## SnZnSSe, free-standing 2D crystal
SCAN results
remark: doubtful
valence band maximum below the vacuum level: 5.0 eV

## WSSe, free-standing 2D crystal, +2.4% equibiaxial in-plane strain
WC results
remark: doubtful
valence band maximum below the vacuum level: 5.7 eV

## SnSb$_2$S$_2$Te$_2$, free-standing 2D crystal
r2SCAN+rVV10 results
remark: doubtful
valence band maximum below the vacuum level: 4.6 eV

## SrBi$_2$Te$_4$, free-standing 2D crystal
HSE06@PBE results
valence band maximum below the vacuum level: 5.8 eV